HSE06 hybrid DFT predicts that V_O + N near the interface of a-Al2O3 on a-InGaZn4O7 (0.1 Å into the amorphous Al2O3 from interface 1) (remark: one site in one model; a metastable level; the glass itself may hold the carrier; this method missed its lab check) has an Et − Ev (+1/0), a-InGaZn4O7 of 1.82 eV.
LAK on r²SCAN geometries predicts that a Ga atom (bonded to 5 O; 3.63 Å from the defect) at an O vacancy holding one H (charge -1; as H on metal; the missing O was bonded to 1 In and 3 Zn; nearest metals In at 1.6 Å, In at 1.8 Å, Zn at 2.0 Å, Zn at 3.6 Å and In at 3.9 Å) in InGaZnO4 (amorphous, quench rate = 270 K/ps) (remark: such values missed their lab check; a learned potential made the glass; metals trap two of the electrons, and in HSE06 such forms are almost never as stable as charge +1; includes a lasting rearrangement of the glass) has a ⁷¹Ga quadrupolar coupling constant C_Q of 16.3 MHz.
HISS predicts that a threefold-coordinated Si atom with one dangling bond and three C neighbours, near the interface between SiO2 and 4H-SiC(11-20) (0.8 Å into the 4H-SiC from interface 2, total charge +1, reaction: Si-H + H in a bond of the channel → bare Si + H2) (remark: one path at one site in one model; an end point may not be fully relaxed; a higher saddle may be missing; more than one step, with one saddle converged; the same calculation in HSE06 missed its lab check) has a barrier height for the reverse reaction of 1.21 eV.
transition-state theory on rev-vdW-DF2//r²SCAN+rVV10 gives the reaction Mo(C6H6)2 → C12H11Mo* + H* (by C-H scission) on bare Mo(110) surface (1.12 nm² cell, gas at 10 Pa) (remark: this method missed its lab check on sticking probabilities; crowded by its periodic images; the adsorbed molecule has a nearly broken bond) an Arrhenius activation energy Ea with the adsorbed state as initial state, T = 250 °C of 1.01 eV and a log k (base 10, k in s⁻¹) for the surface reaction from the adsorbed state at 250 °C of 3.5.
a mean-field microkinetic model on RPBE//rev-vdW-DF2 (worse than guessing on published processes) predicts that thermal ALD of Rh on Rh(211) using Rh(CH2CHCH2)3 and O3 (doses: 10 Pa for 2 s then 100 Pa for 10 s, with 5 s purges) (remark: this model missed its lab check; every site acts as a step edge in the model; the precursor already loosens a ligand as it lands; the model has no sink for the precursor's carbon, so any that stays limits growth; saturation is unsure, as dense layers rebuild the surface; the window has gaps; near this end, may be a numerical spike; near this end, the cycles swing, perhaps falsely, and their mean is taken) has a minimum ALD-window substrate temperature (50–400 °C scanned) of 175 °C.
r²SCAN with HSE06 band edges gives substitutional copper on the gallium site in hexagonal GaN (remark: less sure for a partly filled d or f shell; the host's gap may be too narrow; this method missed its lab check) a (0/+1) CTL above the VBM of 0.70 eV, a (0/+1) CTL below the CBM of 2.52 eV, a (-1/0) CTL above the VBM of 1.50 eV, a (-1/0) CTL below the CBM of 1.71 eV, a (-2/-1) CTL above the VBM of 2.80 eV and a (-2/-1) CTL below the CBM of 0.41 eV.
scalar-relativistic Hartree-Fock gives the Ne–Y pair (neutral atoms, isolated) (lowest electronic state found, head-on collision, by centre-of-mass energy) (remark: not checked against measurements) a minimum approach distance at an energy of 1 eV of 2.137 Å, a minimum approach distance at an energy of 3 eV of 1.807 Å, a minimum approach distance at an energy of 10 eV of 1.502 Å, a minimum approach distance at an energy of 30 eV of 1.220 Å, a minimum approach distance at an energy of 100 eV of 0.910 Å and a minimum approach distance at an energy of 300 eV of 0.684 Å.
r²SCAN+rVV10 + transition-state theory with a kT/h prefactor predicts that Si dangling bond back-bonded to two Si and one O near the interface of the HfO2/SiO2/Si(001) stack (0.5 Å into the Si from interface 4, the lower (001) face of Si against SiO2, total charge 0, reaction: Si-H + NH3 → Si-NH2 + H2) (remark: one path at one site in one model; the products have a lower arrangement; not checked against measurements) has a log10 k_−1 (k_−1 in s⁻¹, reverse step, ZPE-corrected) at 125 °C of -0.3 and a log10 k_−1 (k_−1 in s⁻¹, reverse step, ZPE-corrected) at 400 °C of 5.3.